Calculated properties

Crystal	Symmetry	Case	Theory	Remark	Result
PH3 adsorbed on hydroxylated bixbyite In2O3(111) with 3.4 × 10¹⁴ bridging OH per cm²	-	not dissociated, surface concentration 0.56E14 cm-2	r2SCAN+rVV10	not checked against measurements	adsorption energy E_ads (negative = exothermic) -0.64 eV
Ge-I	-	vanadium interstitial, total magnetic moment 3 μB for q = +2 and 4 μB for q = +1	HSE06	such values missed their lab check	Franck–Condon energy EFC in final charge state +2, from the ground-state geometry of initial charge state +1 0.02 eV; electron–phonon coupling strength (Huang–Rhys factor) in charge state +2, from the geometry of charge state +1 0.97; accepting-mode phonon energy ħΩ for charge state +2, along the +2/+1 configuration coordinate 17 meV; Franck–Condon energy EFC in final charge state +1, from the ground-state geometry of initial charge state +2 0.02 eV; electron–phonon coupling strength (Huang–Rhys factor) in charge state +1, from the geometry of charge state +2 0.96; accepting-mode phonon energy ħΩ for charge state +1, along the +2/+1 configuration coordinate 17 meV
Sc7P3	P63mc	-	r2SCAN+rVV10//rev-vdW-DF2	not checked against measurements; counts from a magnetic state of an element, which rev-vdW-DF2 finds nonmagnetic	formation enthalpy (from solid Sc and black phosphorus) -1.09 eV atom⁻¹
Ru	P63/mmc	uniaxial tension along [0001] superimposed on a constant hydrostatic pressure of 8 GPa, other stress components relaxed, stress and strain relative to the hydrostatic state	RPBE	-	true stress at 1% tensile strain 5.62 GPa; true stress at 2.5% tensile strain 13.6 GPa; true stress at 5% tensile strain 25.4 GPa; true stress at 7.5% tensile strain 35.3 GPa